crystal, space group, case, method, remark, A_iso(¹⁷⁷Hf) [MHz], ¹⁷⁷Hf anisotropic hyperfine parameter b (A∥ = a + 2b) [MHz]
monoclinic hafnium oxide, P21/c, "Nb–Ca defect pair (NbHf–CaHf), charge 0, spin 1/2, about C1 symmetry, nucleus: Hf with 7 O at 2.04 to 2.20 Å, 2.09 Å from the atom with the most spin", PBEsol on HSE06 geometries, this charge is never the stable one; the isotropic part lacks core polarization, -16.5, -0.44